First-principles data

Cr2Fe (Fmmm)
functional: r2SCAN
net spin moment: 0.7 μ_B/atom

Pb2STe (R3m), +0.5% equibiaxial strain in (0001)
functional: PBEsol
remark: doubtful
directionally averaged hole effective mass (harmonic mean): 0.115 m_e

CoNi3 (P-6m2), +0.5% equibiaxial strain in (0001)
functional: PBEsol
mean atomic volume: 10 A^3/atom

Ga2CS (P-4m2)
functional: r2SCAN
crystallographic density D_x: 4.834 g/cm³
avg. NN distance r_NN: 2.095 angstrom
unit cell dimension a: 3.489 angstrom
c-axis length: 5.178 angstrom
average nearest-neighbor distance at the 2-coordinate Ga site: 2.003 angstrom

C15 ScNi2, -2% axial strain in the [001] direction
functional: PBEsol
calculated E_g: 0.0 eV

GeHf4S7Se3 (P3m1)
functional: SOGGA
remark: doubtful: it includes the strain energy of another functional's geometry
formation enthalpy: -1.2 eV/atom

Mn2B (I4/mcm), uniaxial ε_[100] = +3%, ε_⊥ = 0
functional: r2SCAN
avg. NN distance r_NN: 2.120 angstrom
d_min(B–first shell): 2.035 angstrom
longest B–neighbour distance in the first coordination sphere: 2.185 angstrom

TiW6Al (P4/mmm)
functional: PBEsol
density of states N(E) averaged over approximately E_F ± 0.2 eV: 0.777 states/eV per atom

ZrNbZn6 (Amm2)
functional: HSE06
calculated E_g: 0.0 eV

PtCo8 (I4/mmm)
functional: GAM
net spin moment: 1.7 μ_B/atom

TaNbPd6 (P-6m2), -1% equibiaxial strain in (11-20)
functional: r2SCAN
mean atomic volume: 15 A^3/atom

BaCoO2 (Cmme), (010) in-plane biaxial strain of +1.5%, no out-of-plane cell relaxation
functional: r2SCAN
largest atomic spin magnetic moment: 2.508 μB